{"compound": "amorphous Ta2O5 surface with an OH density of 4.7 nm⁻²", "system": "reaction O-Ti(OiPr)3* + H2O → O-Ti(OH)(OiPr)2* + iPrOH (co-reactant's ligand exchange; following O-H* + Ti(OiPr)4 → O-Ti(OiPr)3* + iPrOH; the grafted Ti is bonded to two O and one OH of the surface), lateral cell area of 1.27 nm²", "method": "r2SCAN+rVV10", "remark": "one patch of a glass that a learned potential made", "qB(reacting Ti, TS) [e]": 2.35}